First-principles data

[r2SCAN] Ti4CN3 (Pm-3m): intensity reflection coefficient at 450 nm = 25 %, intensity reflection coefficient at 550 nm = 29 %, intensity reflection coefficient at 633 nm = 56 %, intensity reflection coefficient at 650 nm = 60 %
[r2SCAN] CoPd4Au (No. 47): intensity reflection coefficient at 450 nm = 61 %, intensity reflection coefficient at 550 nm = 66 %, intensity reflection coefficient at 633 nm = 69 %, intensity reflection coefficient at 650 nm = 69 %
[r2SCAN] La2Cu3Zn5 (Ibam): intensity reflection coefficient at 450 nm = 56 %, intensity reflection coefficient at 550 nm = 59 %, intensity reflection coefficient at 633 nm = 65 %, intensity reflection coefficient at 650 nm = 66 %
[r2SCAN+rVV10] LiC12 (No. 191): intensity reflection coefficient at 450 nm = 14 %, intensity reflection coefficient at 550 nm = 14 %, intensity reflection coefficient at 633 nm = 23 %, intensity reflection coefficient at 650 nm = 26 %
[r2SCAN] CrFe2Rh (No. 25): intensity reflection coefficient at 450 nm = 59 %, intensity reflection coefficient at 550 nm = 61 %, intensity reflection coefficient at 633 nm = 61 %, intensity reflection coefficient at 650 nm = 61 %
[r2SCAN] Sr2PtAu3Ge4 (No. 115): intensity reflection coefficient at 450 nm = 46 %, intensity reflection coefficient at 550 nm = 52 %, intensity reflection coefficient at 633 nm = 57 %, intensity reflection coefficient at 650 nm = 59 %
[r2SCAN] Zr4Cu3P8 (P-4m2): intensity reflection coefficient at 450 nm = 48 %, intensity reflection coefficient at 550 nm = 52 %, intensity reflection coefficient at 633 nm = 54 %, intensity reflection coefficient at 650 nm = 55 %
[r2SCAN] V3C2 (P21/m): intensity reflection coefficient at 450 nm = 48 %, intensity reflection coefficient at 550 nm = 55 %, intensity reflection coefficient at 633 nm = 57 %, intensity reflection coefficient at 650 nm = 57 %
[r2SCAN] cubic perovskite BaRuO3 (Pm-3m): intensity reflection coefficient at 450 nm = 26 %, intensity reflection coefficient at 550 nm = 14 %, intensity reflection coefficient at 633 nm = 9 %, intensity reflection coefficient at 650 nm = 8 %
[r2SCAN] Ca2Zn3Si (No. 69): intensity reflection coefficient at 450 nm = 48 %, intensity reflection coefficient at 550 nm = 59 %, intensity reflection coefficient at 633 nm = 61 %, intensity reflection coefficient at 650 nm = 61 %
[r2SCAN] Y3Rh2Ir (No. 123): intensity reflection coefficient at 450 nm = 31 %, intensity reflection coefficient at 550 nm = 48 %, intensity reflection coefficient at 633 nm = 60 %, intensity reflection coefficient at 650 nm = 62 %
[r2SCAN] Ti2VRu3 (No. 123): intensity reflection coefficient at 450 nm = 62 %, intensity reflection coefficient at 550 nm = 64 %, intensity reflection coefficient at 633 nm = 59 %, intensity reflection coefficient at 650 nm = 58 %
[r2SCAN] Zr2Pt9Sn (No. 123): intensity reflection coefficient at 450 nm = 61 %, intensity reflection coefficient at 550 nm = 57 %, intensity reflection coefficient at 633 nm = 58 %, intensity reflection coefficient at 650 nm = 58 %
[r2SCAN] CaPd2As2 (I4/mmm): intensity reflection coefficient at 450 nm = 41 %, intensity reflection coefficient at 550 nm = 48 %, intensity reflection coefficient at 633 nm = 50 %, intensity reflection coefficient at 650 nm = 48 %
[r2SCAN] ErAu (No. 221): intensity reflection coefficient at 450 nm = 33 %, intensity reflection coefficient at 550 nm = 41 %, intensity reflection coefficient at 633 nm = 62 %, intensity reflection coefficient at 650 nm = 66 %
[r2SCAN] TaNb3V8 (No. 156): intensity reflection coefficient at 450 nm = 61 %, intensity reflection coefficient at 550 nm = 65 %, intensity reflection coefficient at 633 nm = 63 %, intensity reflection coefficient at 650 nm = 63 %